triclinic CuS2C2O6F6 (P-1, No. 2) was studied in r2SCAN+D3(BJ) (remark: doubtful), where its conduction-band effective mass equals 5.50 m_e.

Within r2SCAN, monoclinic Pb4CdSe2STe2 (Cm, No. 8) (remark: doubtful) is found to have a conduction-band effective mass of 0.21 m_e.

Within LDA, rhombohedral Bi2SSe2 (R3m, No. 160) is found to have a conduction-band effective mass of 0.17 m_e.

triclinic K2MnHgCl6 (P-1, No. 2) was studied in PBEsol (remark: not the ground state; doubtful: the gap is so narrow that the bands may be inverted), where its conduction-band effective mass equals 0.47 m_e.

Within r2SCAN, orthorhombic CsNa2F3 (Immm, No. 71) is found to have a conduction-band effective mass of 0.52 m_e.

Within MN12-L, cubic RbKCu2H4 (F-43m, No. 216) is found to have a conduction-band effective mass of 0.26 m_e.

Within rev-vdW-DF2, monoclinic Sn2PtS6 (C2/m, No. 12) is found to have a conduction-band effective mass of 0.44 m_e.

MgAl2Se2S2 (C2) was studied in AM05, where its conduction-band effective mass equals 0.22 m_e.